DFT results

With PBEsol, we obtain for In2CO [R-3m] an elastic constant C33 of 243.4 GPa, an elastic constant C44 of 30.45 GPa, a Poisson's ratio (Hill average) of 0.352, a longitudinal speed of sound in a polycrystal of 5.080 km/s, a transverse speed of sound in a polycrystal of 2.426 km/s and an elastic Debye temperature of 331.8 K.
Calculations on ordered Hf0.5Zr1.5Cu [No. 99] with PBEsol yield an elastic constant C33 of 161.7 GPa, an elastic constant C44 of 69.94 GPa, a Poisson's ratio (Hill average) of 0.314, a longitudinal speed of sound in a polycrystal of 4.702 km/s, a transverse speed of sound in a polycrystal of 2.451 km/s and an elastic Debye temperature of 308.4 K.
With LDA, we obtain for Li3SbS3Te [No. 160] an elastic constant C33 of 10.40 GPa, an elastic constant C44 of 6.97 GPa, a Poisson's ratio (Hill average) of 0.294, a longitudinal speed of sound in a polycrystal of 2.279 km/s, a transverse speed of sound in a polycrystal of 1.230 km/s and an elastic Debye temperature of 135.5 K.
With PBEsol, we obtain for Zn8Mo [No. 139] an elastic constant C33 of 170.5 GPa, an elastic constant C44 of 69.76 GPa, a Poisson's ratio (Hill average) of 0.313, a longitudinal speed of sound in a polycrystal of 4.751 km/s, a transverse speed of sound in a polycrystal of 2.477 km/s and an elastic Debye temperature of 343.5 K.
With HSE06, we obtain for SrRu2GeAs [I4mm] an elastic constant C33 of 107.4 GPa, an elastic constant C44 of 59.12 GPa, a Poisson's ratio (Hill average) of 0.200, a longitudinal speed of sound in a polycrystal of 4.861 km/s, a transverse speed of sound in a polycrystal of 2.977 km/s and an elastic Debye temperature of 366.9 K.
With PBEsol, we obtain for Ru2Cu3 [I4/mmm] an elastic constant C33 of 254.2 GPa, an elastic constant C44 of 118.6 GPa, a Drude plasma energy (mean over directions) of 6.382 eV, a Drude plasma energy (in the basal plane) of 7.484 eV, a Drude plasma energy (along c) of 3.187 eV and a resistivity times mean free path, ρλ (mean over directions) of 5.746 10⁻¹⁶ Ω m².
Calculations on Mo2V3 [No. 166] with PBEsol yield an elastic constant C33 of 289.3 GPa, an elastic constant C44 of 99.78 GPa, a Poisson's ratio (Hill average) of 0.351, a longitudinal speed of sound in a polycrystal of 6.328 km/s, a transverse speed of sound in a polycrystal of 3.030 km/s and an elastic Debye temperature of 422.7 K.
With r2SCAN, we obtain for chalcopyrite SnBeAs2 an elastic constant C33 of 113.3 GPa, an elastic constant C44 of 56.69 GPa, a Poisson's ratio (Hill average) of 0.223, a longitudinal speed of sound in a polycrystal of 5.015 km/s, a transverse speed of sound in a polycrystal of 2.995 km/s and an elastic Debye temperature of 350.8 K.
Calculations on CuSc2ZrO [P4/mmm] with HSE06 yield an elastic constant C33 of 284.5 GPa, an elastic constant C44 of 78.04 GPa, a Poisson's ratio (Hill average) of 0.216, a longitudinal speed of sound in a polycrystal of 6.690 km/s, a transverse speed of sound in a polycrystal of 4.027 km/s and an elastic Debye temperature of 522.1 K.
Calculations on Al5RhZr [No. 123] with PBEsol yield an elastic constant C33 of 241.0 GPa, an elastic constant C44 of 72.58 GPa, a Poisson's ratio (Hill average) of 0.246, a longitudinal speed of sound in a polycrystal of 6.841 km/s, a transverse speed of sound in a polycrystal of 3.972 km/s and an elastic Debye temperature of 513.3 K.
Calculations on Rh4IrAl5 [P4/mmm] with PBEsol yield an elastic constant C33 of 341.0 GPa, an elastic constant C44 of 121.6 GPa, a Poisson's ratio (Hill average) of 0.285, a longitudinal speed of sound in a polycrystal of 6.268 km/s, a transverse speed of sound in a polycrystal of 3.435 km/s and an elastic Debye temperature of 482.9 K.
Calculations on Ga3ZnTi2 [No. 166] with PBEsol yield an elastic constant C33 of 258.2 GPa, an elastic constant C44 of 89.79 GPa, a Drude plasma energy (mean over directions) of 2.372 eV, a Drude plasma energy (in the basal plane) of 2.432 eV, a Drude plasma energy (along c) of 2.248 eV and a resistivity times mean free path, ρλ (mean over directions) of 21.93 10⁻¹⁶ Ω m².